{"compound": "Zr(CH3NCH2)(N(CH3)2)2Cp adsorbed on Al-terminated D023-ZrAl3(110)", "method": "rev-vdW-DF2", "q_ads (Bader) [e]": -1.45, "change in work function due to adsorption of one adsorbate per 2.45 nm² [eV]": -0.85, "maximum harmonic vibrational wavenumber of the adsorbate [cm⁻¹]": 3175}
{"compound": "a-In–Ga–Zn–O with cation ratio In:Ga:Zn = 1:3:6", "system": "Ga atom (bonded to 5 O; 2.37 Å from the defect) at interstitial H (charge +1; as a hydroxyl; nearest metals Ga at 2.4 Å, Ga at 2.5 Å, Zn at 2.6 Å, Zn at 2.7 Å and Ga at 2.9 Å)", "method": "LAK on r2SCAN geometries", "remark": "such values missed their lab check; a learned potential made the glass", "C_Q(⁷¹Ga) [MHz]": -15.3}
{"compound": "hydroxylated m-HfO₂(-111) with terminal and bridging OH coverages of 2.3 and 2.3 nm⁻²", "system": "C atom (bonded to N and 3 C; one of 2 alike) of intact adsorbed Mo(NtBu)2(NMe2)2, coverage 0.57 × 10¹⁴ cm⁻²", "method": "PBEsol ΔSCF on r2SCAN+rVV10 geometries", "remark": "its lab check passed, but had no case like this", "binding energy Eb of the carbon 1s level with respect to the vacuum level of the surface without adsorbates (calibrated to one measured line) [eV]": 291.02}
{"compound": "α-cristobalite SiO₂(101) at 4.9 Si-CH₃ groups/nm²", "system": "etch step (*O)3Si(CH3) + HF(g) + HF(g) → (*O)2SiF(CH3) + *OH + HF(g) (HF breaking the Si-O back bond, with a second HF as the proton's relay), simulation cell of 1.63 nm²", "method": "HSE06-D3(BJ)//r2SCAN+rVV10", "remark": "r2SCAN+rVV10 missed its lab check on barriers; a better way to the gas may need less; a higher saddle may lie on the way; the saddle covers only a later part of the step", "overall activation energy (maximum energy rise from any state to any later state, desorption included) [eV]": 1.48}
{"compound": "GaMe3 adsorbed on bare amorphous Al2O3", "system": "coverage 0.90 per nm², intact", "method": "r2SCAN+rVV10", "remark": "partly dissociated, with a bond stretched by over 18%; one small patch, and a learned potential made the glass; at best metastable, as a reacted form is lower in r2SCAN+rVV10", "adsorbate net charge from Bader analysis [e]": -0.07, "vacuum level shift upon adsorption [eV]": -0.69}
{"compound": "BAs (F-43m) with Cd on 3.12% of the B sites (1.1×10²¹ cm⁻³)", "system": "periodic array of neutral dopants, at the undoped r2SCAN lattice, site symmetry -43m", "method": "r2SCAN", "remark": "not checked against measurements", "mean nearest-neighbour distance of cadmium [Å]": 2.385, "Cd off-centering distance [Å]": 0.00, "average distance from the original host atom to its nearest neighbors before substitution [Å]": 2.072}
{"compound": "zircon-type ZrSiO₄", "system": "oxygen vacancy (V_O), spin state with total moment 0 μB for defect charge 0 and 1 μB for defect charge -1", "method": "DD-r2SCAN", "offset ΔQ of the potential energy curve minima for charge states 0 and -1 [amu^½ Å]": 1.69, "largest single-atom relaxation between charge states 0 and -1 [Å]": 0.12}
{"compound": "adatom-bearing Co(0001)", "system": "reaction Co* + Hhfac(g) → Co(hfac)(g) + 0.5 H2(g) at the added Co atom (originally bonded to 3 Co), surface area of 1.31 nm² per cell", "method": "r2SCAN+rVV10", "remark": "not checked against measurements", "ΔE_overall per atom removed [eV]": 1.71}